First-principles data

F adlayer on the Rh(100) surface, in-plane cell area 1.16 nm²
functional: rev-vdW-DF2
mean formation energy per adsorbate (0.9 per nm², against F2(g)): -2.85 eV
mean formation energy per adsorbate (2.6 per nm², against F2(g)): -2.85 eV
mean formation energy per adsorbate (5.2 per nm², against F2(g)): -2.82 eV
mean formation energy per adsorbate (7.7 per nm², against F2(g)): -2.76 eV
mean formation energy per adsorbate (10.3 per nm², against F2(g)): -2.66 eV
mean formation energy per adsorbate (13.8 per nm², against F2(g)): -2.51 eV

N adlayer on the Ir(100) surface, in-plane cell area 1.19 nm²
functional: optB88-vdW//rev-vdW-DF2
remark: the surface itself rearranges
mean formation energy per adsorbate (8.4 per nm², against N2(g)): 0.01 eV
mean formation energy per adsorbate (10.1 per nm², against N2(g)): 0.14 eV
mean formation energy per adsorbate (11.8 per nm², against N2(g)): 0.27 eV
mean formation energy per adsorbate (13.4 per nm², against N2(g)): 0.36 eV

adlayer of Cp on Si/Ti-terminated Ti5Si3(0001), in-plane cell area 1.44 nm²
functional: RPBE//rev-vdW-DF2
remark: not checked against measurements; the surface itself rearranges; a forced packing, past saturation
mean formation energy per adsorbate (4.9 per nm², against CH4(g) and H2(g)): 7.15 eV

Al-terminated Ni2Al3(10-11) with an adlayer of Ni atoms, in-plane cell area 1.21 nm²
functional: optB88-vdW//rev-vdW-DF2
remark: not checked against measurements; at best metastable in rev-vdW-DF2
mean formation energy per adsorbate (24.0 per nm², against Ni(s)): 0.04 eV

O* adlayer on Al/Cu-terminated θ-CuAl2(101), in-plane cell area 1.41 nm²
functional: rev-vdW-DF2
remark: not checked against measurements
mean formation energy per adsorbate (0.7 per nm², against O2(g)): -4.08 eV

NH2 adsorbates on η2-CuAl(001) with Al/Cu termination, b < c < a axis convention, in-plane cell area 1.23 nm²
functional: RPBE//rev-vdW-DF2
remark: not checked against measurements; the surface itself rearranges; at best metastable in rev-vdW-DF2; may be far too high, as forms that rebuild the surface were set aside
mean formation energy per adsorbate (9.7 per nm², against NH3(g) and H2(g)): -0.25 eV

adlayer of MeCp on Al-terminated D023-ZrAl3(110), in-plane cell area 1.47 nm²
functional: optB88-vdW//rev-vdW-DF2
remark: not checked against measurements; lies above a mixture of thinner and denser layers in rev-vdW-DF2
mean formation energy per adsorbate (3.4 per nm², against CH4(g) and H2(g)): 5.57 eV

RuAl(110) slab with Al/Ru termination and a CH3CH(CH2)CH3 adsorbate layer, in-plane cell area 1.01 nm²
functional: optB88-vdW//rev-vdW-DF2
remark: not checked against measurements
mean formation energy per adsorbate (1.0 per nm², against CH4(g) and H2(g)): 1.89 eV
mean formation energy per adsorbate (2.0 per nm², against CH4(g) and H2(g)): 1.85 eV
mean formation energy per adsorbate (3.0 per nm², against CH4(g) and H2(g)): 1.88 eV
mean formation energy per adsorbate (3.9 per nm², against CH4(g) and H2(g)): 1.93 eV
mean formation energy per adsorbate (4.9 per nm², against CH4(g) and H2(g)): 2.26 eV

an adlayer of OH on Al-terminated NiAl(100), 1.0 nm² cell
functional: r2SCAN+rVV10//rev-vdW-DF2
remark: not checked against measurements; the surface itself rearranges; at best metastable in rev-vdW-DF2
mean formation energy per adsorbate (18.1 per nm², against H2O(g) and H2(g)): -1.33 eV

adlayer of dmap on Ni/Si-terminated NiSi(010) (axes b < a < c), 1.73 nm² cell, dmap: 1-dimethylamino-2-propoxide
functional: optB88-vdW//rev-vdW-DF2
remark: not checked against measurements
mean formation energy per adsorbate (4.0 per nm², against CH4(g), H2O(g), NH3(g) and H2(g)): 3.14 eV

an adlayer of CH3O on Co/Si-terminated CoSi2(110), 1.21 nm² cell
functional: RPBE//rev-vdW-DF2
remark: not checked against measurements; the surface itself rearranges; at best metastable in rev-vdW-DF2; lies above a mixture of thinner and denser layers in rev-vdW-DF2; may be far too high, as forms that rebuild the surface were set aside
mean formation energy per adsorbate (12.4 per nm², against CH4(g), H2O(g) and H2(g)): 2.02 eV